Calculated properties

Compound & Space group & Method & Heat capacity per unit mass at constant volume and 298 K [J/g·K] \\
\hline
PbGa2O4 & Ama2 & r²SCAN & 0.331 \\
perovskite Mn$_2$CrSbO$_6$ & - & r²SCAN+U & 0.504 \\
Zn$_2$AlAsO$_6$ & C2/c & r²SCAN & 0.537 \\
RbMnAs & P4/nmm & r²SCAN+rVV10 & 0.335 \\
Sr$_3$Pd$_2$O$_6$ & C2/c & r²SCAN & 0.393 \\
KCr$_3$S$_5$ & C2/m & r²SCAN & 0.562 \\
monoclinic SiP$_2$O$_7$ & P2$_1$/c & r²SCAN & 0.707 \\
Rb$_4$La$_3$YS$_8$ & R-3m & r²SCAN+rVV10 & 0.343 \\
LiLa(CN$_2$)$_2$ & P2$_1$/m & r²SCAN & 0.588 \\
orthorhombic C2H8B2F6LiNO & Cmcm & r²SCAN+rVV10 & 1.23 \\
Mo(PO$_4$)F & C2/m & r²SCAN+U & 0.561 \\
Li2W2O7 & P-1 & r²SCAN & 0.400 \\
InMoO$_{4}$Zn & #74 & r²SCAN+U & 0.404 \\
Na3Co(CO3)(PO4) & P21 & r²SCAN+U & 0.801 \\
SnGeO$_4$ & Cmmm & r²SCAN & 0.418 \\
YAB (YAl$_3$(BO$_3$)$_4$) & - & r²SCAN & 0.715 \\